At the PET-OMat-S (machine-learned potential) level, SrO2 (strontium peroxide) (C2/c) ((001)-plane biaxial strain: -2.25%, cell clamped out of plane) shows an energy relative to the unstrained cell of 8.671 meV/atom and a mean in-plane stress, positive in tension of -4.149 GPa.

According to rSCAN, B2NP (Pmc21) ((001)-plane biaxial strain: +3.6%, cell clamped out of plane) has an energy relative to the unstrained cell of 40.83 meV/atom and a mean in-plane stress, positive in tension of 19.71 GPa.

According to r2SCAN, ZrAl2O5 (Cmcm) ((001)-plane biaxial strain: +1%, cell clamped out of plane) has an energy relative to the unstrained cell of 3.044 meV/atom and a mean in-plane stress, positive in tension of 4.280 GPa.

At the vdW-DF2 level, SnAl2Se (I-42d) ((110) plane strained biaxially by +2%) shows an energy relative to the unstrained cell of 4.881 meV/atom and a mean in-plane stress, positive in tension of 1.449 GPa.

According to PET-OMat-S (machine-learned potential), NiPtCo2 (I4/mmm) ((100) plane strained biaxially by -2%) has an energy relative to the unstrained cell of 7.156 meV/atom and a mean in-plane stress, positive in tension of -4.803 GPa.

At the r2SCAN level, Hg3MgS2Te2 (R3m) ((0001) plane strained biaxially by -2%) shows an energy relative to the unstrained cell of 5.864 meV/atom and a mean in-plane stress, positive in tension of -1.574 GPa.

At the PET-OMat-S (machine-learned potential) level, Ga5PAs3Sb (R3m) (+0.75% uniaxial strain parallel to [11-20]) shows an energy relative to the unstrained cell of 0.376 meV/atom and a uniaxial stress, positive in tension of 0.668 GPa.

According to PBEsol, Al2GaN3 (P3m1) (uniaxial ε_[0001] = -3%, ε_⊥ = 0) has an energy relative to the unstrained cell of 13.63 meV/atom and a uniaxial stress, positive in tension of -13.19 GPa.

According to r2SCAN, alpha-lithium oxide (+0.8% uniaxial strain parallel to [110]) has an energy relative to the unstrained cell of -0.605 meV/atom and a uniaxial stress, positive in tension of 1.502 GPa.

According to r2SCAN+D3(BJ), Ti2ZrHfS8 (P3m1) (uniaxial ε_[11-20] = -3%, ε_⊥ = 0) has an energy relative to the unstrained cell of 9.341 meV/atom and a uniaxial stress, positive in tension of -4.938 GPa.

At the EAM (force field) level, Ag (Fm-3m) (-0.75% biaxial strain in the (110) plane) shows an energy relative to the unstrained cell of 1.072 meV/atom and a mean in-plane stress, positive in tension of -1.347 GPa.

According to PBEsol, ScSbO4 (Cmmm) (-3% biaxial strain in the (010) plane, other dimensions held) has an energy relative to the unstrained cell of 42.89 meV/atom and a mean in-plane stress, positive in tension of -20.48 GPa.